Computed values

[HSE06] Al4 Ni1 Pd1 Y2 in Amm2, no. 38 (remark: doubtful: it includes the strain energy of another functional's geometry): E_f = -0.8 eV/atom
[WC] Ba1 Br6 K1 Rb1 Sr1 in R3, no. 146: average volume per atom = 41 Å3/atom
[r2SCAN] Cu2 S3 Zr1 in C2/m, no. 12 (remark: doubtful): hole eff. mass (directional harmonic avg.) = 1.078 m0
[GW (G0W0 from PBE)] C6 Hf1 Si5 in R3, no. 146, -1.5% biaxial strain in the (0001) plane: theoretical band gap Eg = 2.1 eV
[PBEsol] In2BiS in R-3m: density of states within about 0.2 eV of the Fermi energy = 0.504 states/eV per atom, mean Fermi velocity ⟨vF⟩ = 7.709 10⁵ m/s, C11 = 64.55 GPa, C12 = 47.92 GPa, C13 = 51.30 GPa, C33 = 57.03 GPa
[r²SCAN+rVV10] F4 Nb1 in P21/c, no. 14, on the lattice of VF4: mean distance to the closest neighbouring atom = 1.925 angstrom, average Nb-site bond length (6 nearest neighbors) = 1.964 angstrom
[HSEsol] Ti3O in Cmmm: minimum optical phonon frequency ω_min at the Γ point (imaginary modes negative) = 186.1 cm-1
[MACE-MPA-0 (machine-learned potential)] Cu2 Na2 Te4 Zr1 in C2/m, no. 12: E_f = -0.7 eV/atom
[HSE06] Al1 Cu1 S1 Te1 in Cc, no. 9: theoretical band gap Eg = 2.5 eV
[PBEsol] Ac1 Ag2 La1 Se4 in P2/m, no. 10: E_f = -1.2 eV/atom
[r2SCAN] Bi2 O7 Si2 in C2/m, no. 12: unit-cell edge length a = 7.094 angstrom, lattice constant b = 9.268 angstrom, lattice parameter c = 4.714 angstrom, crystallographic density Dx = 6.377 g cm⁻³, mean distance to the closest neighbouring atom = 1.750 angstrom, angle between the a and c axes of the conventional cell = 99.98 deg
[r2SCAN] Ga2AlBAs4 in P-42m: E_f = -0.3 eV/atom
[LDA] Ca5 Mg3 Si4 in P-43m, no. 215: effective mass of electrons = 0.78 m0
[optB88-vdW] Cd2Zn3S3Se2 in Imm2: hole eff. mass (directional harmonic avg.) = 0.279 m0
[HSE06] MgZrN2 in R-3m, -2% biaxial strain in the (0001) plane: theoretical direct gap Eg,dir = 2.967 eV
[PET-OMat-S (machine-learned potential)] Bi1 Ta1 Ti2 in P4/mmm, no. 123 (remark: without LO-TO splitting): maximum zone-center phonon frequency (no LO-TO splitting) = 227 cm-1
[PBEsol] Cu3 Pd1 in R-3m, no. 166: minimum optical phonon frequency ω_min at the Γ point (imaginary modes negative) = -43.22 cm-1
[PBEsol] Ir2 Sc1 Zr1 in Fm-3m, no. 225: crystallographic density Dx = 12.78 g cm⁻³, mean distance to the closest neighbouring atom = 2.801 angstrom, unit-cell edge length a = 6.468 angstrom, average Ir-site bond length (8 nearest neighbors) = 2.801 angstrom
[PBEsol] B2 Ba1 O6 Si1 in R-3, no. 148: minimum optical phonon frequency ω_min at the Γ point (imaginary modes negative) = 113.1 cm-1, mean high-frequency relative permittivity = 3.207, directionally averaged lattice thermal conductivity κL at 300 K = 7.110 W m-1 K-1, phonon thermal conductivity perpendicular to the c-axis at 300 K = 9.104 W m-1 K-1, c-axis component of the lattice thermal conductivity tensor at 300 K = 3.123 W m-1 K-1, average lattice thermal conductivity of the isotopically pure crystal at 300 K = 7.173 W m-1 K-1
[TM] Ga5 N3 P2 in R3m, no. 160: theoretical band gap Eg = 0.0 eV
[r2SCAN] LaNi4Zn in Cmmm: theoretical band gap Eg = 0.0 eV
[r2SCAN] Ga1 Mg1 Rh1 Ti1 in F-43m, no. 216: K0 = 143 GPa
[SevenNet-l3i5 (machine-learned potential)] As1 Bi2 Se2 in C2/m, no. 12: E_f = -0.2 eV/atom
[vdW-DF-C09] Cs1 Sc1 Se2 in R-3m, no. 166: E_f = -1.8 eV/atom